Relaxed structures from a DFT study of Cd on B's site at the B core of the 30° Shockley partial in BAs (F-43m)

They can include metastable forms and reference structures, such as a clean host or a free molecule. Learned potentials proposed many of the starting structures, and made any amorphous part.

The defect in the dipole's cell (As288B287Cd, net moment 1 μB), relaxed in r2SCAN:
576
Lattice="18.0959 -16.6167 0.8433 17.1672 16.6167 -0.6945 0 0 13.5337" pbc="T T T"
As 10.555 7.954 -0.279
B 12.535 8.631 -0.176
B 24.258 8.641 -0.206
As 12.56 10.716 -0.163
B 14.58 3.102 -0.061
As 14.53 5.173 -0.118
As 20.399 5.176 -0.092
B 16.486 5.862 -0.094
B 22.337 5.876 -0.134
As 16.469 7.934 -0.107
As 22.319 7.937 -0.144
B 18.424 8.622 -0.1
As 18.432 10.694 -0.075
B 14.536 11.395 -0.088
B 20.383 11.382 -0.093
As 18.508 2.411 -0.023
B 20.443 3.108 -0.048
As 14.591 13.472 -0.012
As 20.412 13.453 -0.037
B 16.562 14.166 0.011
B 12.799 0.333 0.075
B 18.589 0.34 0.062
As 10.906 -0.385 0.151
As 26.327 -3.11 0.274
B 10.94 -2.469 0.257
B 9.052 -5.299 0.406
B 26.608 -5.174 0.419
As 9.055 -3.28 0.4
As 7.091 -5.934 0.503
B 5.183 -2.473 0.611
Cd 28.587 -2.354 0.727
As 5.231 -0.371 0.745
B 3.348 0.352 0.832
As 34.781 -0.355 0.982
B 32.865 0.353 1.036
As 3.548 2.435 1.01
B 5.553 3.112 1.083
As 5.594 5.19 1.154
As 28.896 -0.018 1.318
B 29.117 3.207 1.326
As 29.14 5.252 1.341
B 7.582 5.857 1.314
B 9.568 8.676 1.372
As 9.649 2.366 1.496
As 27.16 2.586 1.518
As 11.566 5.171 1.488
As 23.321 5.195 1.545
B 25.249 5.92 1.454
As 13.523 7.939 1.534
As 25.238 7.966 1.457
As 21.433 2.42 1.644
B 11.609 3.092 1.56
B 23.359 3.128 1.585
As 17.472 5.172 1.607
B 13.533 5.861 1.552
B 19.419 5.863 1.599
As 19.4 7.93 1.588
B 15.489 8.626 1.58
B 21.346 8.62 1.56
As 15.505 10.702 1.607
As 21.346 10.683 1.579
B 17.468 11.392 1.628
As 8.097 -0.562 1.749
As 25.408 -0.285 1.745
B 21.527 0.348 1.723
As 15.576 2.41 1.657
B 17.52 3.102 1.656
As 17.515 13.467 1.694
B 19.469 14.162 1.682
As 13.747 -0.361 1.801
As 19.595 -0.35 1.755
B 9.906 0.315 1.809
B 15.677 0.34 1.766
As 15.793 -14.166 1.87
B 17.752 -13.472 1.854
As 17.798 -11.399 1.913
B 19.759 -10.713 1.926
As 19.774 -8.638 1.949
B 15.865 -7.94 1.949
As 15.847 -5.874 1.934
B 17.792 -5.184 1.919
As 17.743 -3.114 1.868
B 13.836 -2.432 1.885
B 19.683 -2.421 1.863
B 13.917 -10.688 1.97
As 13.919 -8.628 1.983
B 21.736 -7.954 1.986
As 21.725 -5.874 1.966
B 11.944 -5.208 1.994
B 23.686 -5.176 2.021
As 11.913 -3.142 1.951
As 23.607 -3.089 1.97
B 25.54 -2.363 1.985
As 25.692 -8.659 2.128
B 10.022 -7.976 2.086
As 10.015 -5.928 2.09
B 8.072 -2.568 2.082
As 27.673 -5.829 2.178
B 6.121 -5.252 2.218
B 27.146 0.65 2.224
As 6.134 -3.2 2.254
B 29.691 -5.199 2.378
B 6.35 0.318 2.413
As 2.392 -0.36 2.508
B 31.809 -2.43 2.586
B 0.475 0.352 2.56
As 29.901 -3.146 2.664
As 31.925 -0.332 2.732
As 6.557 2.387 2.768
B 30.077 0.452 2.87
As 30.102 2.526 2.985
B 8.579 3.03 3.091
As 8.579 5.139 3.051
B 10.555 5.855 3.142
B 28.166 5.937 3.054
As 10.556 7.955 3.104
B 26.194 3.323 3.172
As 26.2 5.317 3.153
B 22.344 5.874 3.248
As 22.323 7.936 3.239
B 12.538 8.619 3.216
B 24.266 8.631 3.179
As 12.561 10.702 3.243
As 12.62 2.401 3.3
As 24.322 2.464 3.285
B 14.575 3.099 3.324
B 20.45 3.107 3.334
As 14.528 5.171 3.265
As 20.404 5.175 3.29
B 16.485 5.861 3.289
As 16.47 7.933 3.276
B 18.426 8.623 3.283
As 18.437 10.695 3.307
B 14.539 11.398 3.306
B 20.39 11.385 3.289
As 20.427 13.458 3.344
B 18.611 0.342 3.441
B 24.36 0.369 3.384
As 18.515 2.412 3.359
As 14.639 13.478 3.414
B 16.589 14.17 3.423
As 18.706 -14.174 3.533
B 16.756 -2.423 3.549
As 16.679 -0.353 3.462
As 22.47 -0.335 3.453
B 12.741 0.333 3.478
B 20.681 -13.476 3.553
B 14.868 -13.433 3.597
As 14.891 -11.374 3.643
As 20.734 -11.403 3.618
B 16.837 -10.694 3.617
As 16.843 -8.628 3.637
B 18.795 -7.943 3.637
As 18.778 -5.873 3.621
B 14.866 -5.187 3.626
B 20.729 -5.184 3.639
As 14.823 -3.12 3.578
As 20.668 -3.112 3.588
B 10.926 -2.457 3.644
B 22.6 -2.407 3.611
As 10.81 -0.392 3.556
B 22.71 -10.722 3.676
As 22.731 -8.638 3.694
B 12.944 -7.944 3.688
As 12.929 -5.885 3.674
As 24.71 -5.85 3.746
As 11.003 -8.64 3.755
B 24.706 -7.949 3.786
B 9.028 -5.235 3.795
B 26.691 -5.13 3.832
As 9.016 -3.169 3.792
As 26.714 -3.026 3.758
As 7.09 -5.93 3.887
B 5.213 -2.477 3.992
B 27.221 0.6 4.034
As 5.347 -0.39 4.103
B 28.768 -2.37 4.181
B 3.42 0.344 4.187
As 34.77 -0.351 4.398
As 3.563 2.43 4.385
As 28.99 -0.286 4.454
B 32.852 0.364 4.455
B 5.56 3.107 4.455
As 5.6 5.189 4.532
As 27.211 2.545 4.745
B 29.133 3.23 4.685
As 29.143 5.264 4.721
B 7.584 5.855 4.695
B 9.568 8.664 4.762
As 9.623 2.355 4.886
B 11.596 3.081 4.944
As 11.56 5.163 4.872
As 23.318 5.199 4.939
B 13.532 5.851 4.937
B 25.244 5.931 4.874
As 13.525 7.928 4.918
As 25.236 7.973 4.866
B 21.345 8.618 4.943
As 25.518 -0.272 5.009
As 15.58 2.407 5.035
As 21.427 2.423 5.038
B 17.522 3.102 5.037
B 23.351 3.132 4.979
As 17.474 5.171 4.988
B 19.42 5.862 4.98
As 19.4 7.928 4.969
B 15.491 8.62 4.964
As 15.51 10.696 4.992
As 21.345 10.679 4.964
B 17.474 11.389 5.011
B 15.687 0.339 5.134
B 21.509 0.351 5.133
As 17.537 13.464 5.084
B 19.487 14.162 5.067
B 17.755 -13.467 5.246
As 13.764 -0.361 5.164
As 19.584 -0.349 5.159
B 9.798 0.301 5.246
As 15.798 -14.16 5.265
As 17.8 -11.395 5.299
B 19.762 -10.707 5.311
As 19.779 -8.632 5.332
B 15.865 -7.938 5.334
As 15.846 -5.873 5.32
As 21.737 -5.865 5.347
B 17.79 -5.183 5.305
As 11.915 -3.142 5.327
As 17.738 -3.114 5.257
As 23.674 -3.078 5.324
B 13.837 -2.432 5.261
B 19.675 -2.421 5.254
B 13.92 -10.682 5.352
As 13.921 -8.625 5.368
B 21.744 -7.945 5.37
B 11.946 -5.208 5.372
B 23.704 -5.163 5.401
B 25.649 -2.341 5.351
As 25.696 -8.66 5.511
B 10.021 -7.974 5.461
As 10.016 -5.928 5.455
B 8.048 -2.561 5.549
As 27.677 -5.85 5.575
B 6.117 -5.258 5.606
As 6.123 -3.209 5.653
B 29.664 -5.187 5.756
As 29.707 -3.096 5.874
B 31.711 -2.426 5.93
As 8.037 -0.558 5.913
As 2.426 -0.36 5.871
B 6.237 0.336 5.854
B 0.51 0.354 5.928
As 31.815 -0.333 6.127
B 29.861 0.396 6.231
As 6.531 2.398 6.162
As 30.035 2.478 6.345
As 8.574 5.139 6.437
B 28.17 5.924 6.438
B 8.568 3.034 6.478
B 26.266 3.13 6.532
As 26.238 5.211 6.525
B 10.554 5.849 6.526
As 10.556 7.946 6.487
As 14.534 5.162 6.644
B 22.336 5.877 6.634
As 22.319 7.938 6.624
B 12.535 8.624 6.587
B 24.257 8.643 6.566
As 12.553 10.71 6.606
B 24.508 0.382 6.737
As 12.63 2.4 6.679
As 18.507 2.412 6.744
As 24.347 2.444 6.658
B 14.582 3.096 6.703
B 20.441 3.11 6.719
As 20.398 5.177 6.675
B 16.488 5.858 6.671
As 16.474 7.929 6.658
B 18.428 8.619 6.666
As 18.438 10.69 6.691
B 14.532 11.395 6.679
B 20.388 11.381 6.674
As 20.425 13.452 6.731
As 16.658 -0.353 6.849
As 22.553 -0.336 6.814
B 12.799 0.332 6.841
B 18.587 0.342 6.828
As 14.589 13.473 6.757
B 16.565 14.168 6.781
As 18.72 -14.172 6.914
B 20.692 -13.477 6.932
B 16.743 -2.424 6.931
As 10.906 -0.386 6.918
B 14.83 -13.463 6.979
As 14.873 -11.392 7.026
As 20.738 -11.404 6.999
B 16.827 -10.705 7.001
As 16.84 -8.634 7.02
B 18.794 -7.945 7.019
As 18.781 -5.873 7.003
B 14.86 -5.188 7.01
B 20.736 -5.182 7.018
As 14.813 -3.12 6.962
As 20.691 -3.108 6.958
B 10.94 -2.47 7.024
B 22.649 -2.407 6.973
B 22.714 -10.725 7.058
As 10.995 -8.641 7.141
As 22.733 -8.64 7.076
B 12.939 -7.948 7.072
As 12.922 -5.886 7.059
As 24.707 -5.852 7.13
B 24.706 -7.951 7.169
B 9.052 -5.299 7.174
B 26.682 -5.131 7.218
As 9.055 -3.28 7.167
As 26.686 -3.016 7.163
As 7.091 -5.932 7.272
B 5.191 -2.473 7.379
B 28.71 -2.374 7.536
As 5.233 -0.371 7.513
B 3.351 0.354 7.601
As 34.781 -0.354 7.749
B 32.863 0.356 7.803
As 3.55 2.436 7.778
B 5.554 3.112 7.849
As 28.858 -0.298 7.947
As 5.595 5.19 7.92
B 29.114 3.188 8.086
As 29.136 5.238 8.106
B 7.581 5.853 8.08
B 9.567 8.655 8.142
B 25.249 5.916 8.224
As 25.238 7.964 8.228
As 9.649 2.364 8.263
As 27.18 2.522 8.27
B 11.609 3.088 8.326
As 11.567 5.164 8.253
As 23.319 5.195 8.312
B 13.538 5.846 8.31
As 13.53 7.914 8.285
B 15.491 8.619 8.342
B 21.346 8.62 8.328
As 21.348 10.682 8.347
As 15.576 2.409 8.424
As 21.43 2.421 8.41
B 17.519 3.102 8.423
B 23.356 3.129 8.352
As 17.472 5.171 8.375
B 19.418 5.863 8.366
As 19.4 7.929 8.355
As 15.509 10.695 8.367
B 17.472 11.389 8.39
B 19.478 14.161 8.443
As 8.097 -0.563 8.517
As 19.59 -0.35 8.519
As 25.393 -0.296 8.515
B 15.676 0.34 8.533
B 21.522 0.35 8.486
As 17.528 13.464 8.45
As 15.796 -14.17 8.636
B 17.753 -13.472 8.621
As 17.736 -3.115 8.629
B 19.672 -2.422 8.618
As 13.746 -0.361 8.568
B 9.906 0.313 8.576
As 17.798 -11.401 8.68
B 13.912 -10.696 8.737
B 19.76 -10.713 8.692
As 19.776 -8.638 8.714
B 15.862 -7.944 8.715
As 15.844 -5.877 8.7
As 21.729 -5.873 8.729
B 17.788 -5.186 8.683
As 11.911 -3.142 8.719
As 23.65 -3.095 8.711
B 13.834 -2.432 8.652
As 13.916 -8.634 8.75
B 21.739 -7.952 8.752
B 11.943 -5.208 8.762
B 23.691 -5.175 8.785
B 25.61 -2.362 8.763
As 25.693 -8.664 8.895
B 10.02 -7.974 8.856
As 10.014 -5.927 8.859
B 8.074 -2.568 8.851
As 27.676 -5.862 8.953
B 6.122 -5.251 8.986
As 6.137 -3.2 9.023
B 27.165 0.563 8.953
B 29.668 -5.209 9.125
As 29.708 -3.122 9.183
B 6.351 0.317 9.181
B 31.722 -2.443 9.297
As 2.391 -0.361 9.274
B 0.472 0.35 9.326
As 31.906 -0.357 9.479
As 6.556 2.385 9.534
B 30.026 0.343 9.576
As 30.08 2.451 9.716
As 8.578 5.134 9.817
B 28.165 5.926 9.816
B 8.578 3.026 9.857
B 26.206 3.281 9.922
As 26.205 5.288 9.911
B 10.554 5.846 9.908
As 10.555 7.939 9.868
B 12.545 8.59 9.95
B 24.265 8.631 9.946
As 24.319 2.457 10.046
As 14.528 5.17 10.031
B 22.343 5.874 10.016
As 16.47 7.932 10.042
As 22.322 7.936 10.007
B 18.425 8.623 10.05
As 12.569 10.65 9.958
B 24.345 0.367 10.149
As 12.62 2.401 10.068
As 18.514 2.412 10.126
B 14.575 3.099 10.092
B 20.449 3.107 10.101
As 20.403 5.175 10.057
B 16.484 5.86 10.056
As 18.436 10.694 10.073
B 14.535 11.383 10.058
B 20.389 11.385 10.056
As 14.619 13.466 10.121
As 20.427 13.458 10.109
As 16.677 -0.353 10.23
As 22.459 -0.339 10.212
B 12.741 0.333 10.246
B 18.61 0.341 10.207
B 16.579 14.163 10.152
As 18.705 -14.176 10.299
B 20.68 -13.478 10.32
As 14.822 -3.121 10.344
As 20.654 -3.117 10.327
B 16.755 -2.424 10.313
B 22.581 -2.414 10.335
As 10.81 -0.392 10.323
B 14.848 -13.465 10.356
As 14.878 -11.397 10.407
As 20.731 -11.406 10.384
B 16.828 -10.708 10.382
B 22.708 -10.727 10.443
As 16.837 -8.638 10.402
B 18.789 -7.95 10.401
As 12.928 -5.888 10.441
As 18.772 -5.879 10.384
B 14.865 -5.189 10.393
B 20.721 -5.19 10.398
B 10.926 -2.457 10.413
As 11.001 -8.647 10.521
As 22.727 -8.645 10.46
B 12.941 -7.949 10.454
As 24.7 -5.864 10.51
As 26.678 -3.045 10.536
B 24.701 -7.959 10.551
B 9.028 -5.235 10.563
B 26.678 -5.15 10.592
As 9.017 -3.169 10.561
As 7.09 -5.93 10.655
B 5.213 -2.477 10.76
B 27.222 0.544 10.778
B 28.744 -2.417 10.853
As 5.345 -0.39 10.87
B 3.418 0.342 10.953
As 34.756 -0.359 11.155
As 28.981 -0.341 11.219
B 32.83 0.347 11.216
As 3.56 2.427 11.152
B 5.558 3.103 11.221
As 5.596 5.183 11.299
B 29.128 3.195 11.428
As 27.209 2.502 11.504
As 29.14 5.242 11.476
B 7.581 5.848 11.46
B 9.562 8.654 11.524
As 11.56 5.164 11.641
B 25.247 5.92 11.63
As 25.238 7.966 11.627
As 9.622 2.355 11.653
B 11.596 3.082 11.713
B 23.352 3.13 11.743
As 23.318 5.196 11.704
B 13.53 5.855 11.704
B 19.419 5.862 11.748
As 13.522 7.932 11.68
As 19.398 7.929 11.738
B 15.489 8.622 11.729
B 21.343 8.618 11.71
As 21.342 10.68 11.731
As 25.489 -0.295 11.764
As 15.579 2.41 11.805
As 21.428 2.42 11.803
B 17.522 3.103 11.805
As 17.473 5.172 11.757
As 15.507 10.697 11.753
B 17.47 11.389 11.774
As 17.519 13.463 11.835
B 19.475 14.16 11.827
As 13.764 -0.36 11.932
As 19.583 -0.35 11.925
B 15.687 0.34 11.903
B 21.507 0.348 11.897
As 15.787 -14.175 12.026
B 17.747 -13.475 12.009
As 17.739 -3.116 12.019
As 23.58 -3.098 12.042
B 13.839 -2.432 12.029
B 19.678 -2.423 12.011
B 9.797 0.302 12.013
As 17.793 -11.403 12.064
B 13.915 -10.694 12.115
B 19.754 -10.715 12.077
As 13.918 -8.633 12.133
As 19.77 -8.642 12.097
B 21.732 -7.958 12.135
B 15.863 -7.944 12.099
As 15.845 -5.877 12.085
As 21.718 -5.88 12.109
B 11.946 -5.209 12.139
B 17.789 -5.186 12.07
As 11.916 -3.143 12.094
B 25.496 -2.377 12.051
B 10.022 -7.978 12.225
As 10.017 -5.931 12.221
B 23.674 -5.184 12.157
As 25.688 -8.671 12.278
As 27.668 -5.865 12.33
B 8.046 -2.561 12.317
B 6.115 -5.258 12.373
As 29.839 -3.263 12.383
As 6.12 -3.209 12.421
B 29.695 -5.281 12.456
B 31.747 -2.458 12.65
As 2.42 -0.362 12.635
B 6.236 0.336 12.621
As 8.036 -0.558 12.68
B 0.502 0.348 12.689
As 31.805 -0.354 12.895
As 6.53 2.398 12.929
B 29.866 0.404 13.006
As 30.041 2.493 13.101
B 8.568 3.035 13.246
As 8.574 5.141 13.204
B 28.172 5.916 13.197
B 26.262 3.13 13.291
As 26.238 5.21 13.284
B 10.553 5.854 13.295
As 12.63 2.403 13.448
As 24.345 2.441 13.422
B 24.507 0.38 13.503
As 16.66 -0.353 13.617
As 22.551 -0.338 13.58
As 18.713 -14.178 13.678
B 14.833 -13.459 13.741
B 20.684 -13.483 13.698
As 14.817 -3.12 13.729
As 20.68 -3.11 13.726
B 16.75 -2.424 13.7
B 22.627 -2.41 13.735
As 14.874 -11.39 13.792
As 20.73 -11.413 13.765
B 16.827 -10.705 13.767
B 22.703 -10.739 13.824
As 22.715 -8.661 13.842
As 16.839 -8.635 13.786
B 12.94 -7.95 13.837
B 18.792 -7.947 13.786
As 12.923 -5.888 13.825
As 18.778 -5.875 13.77
B 14.862 -5.189 13.777
B 20.732 -5.185 13.786
As 10.997 -8.646 13.903
B 24.679 -7.983 13.934
As 24.665 -5.903 13.891
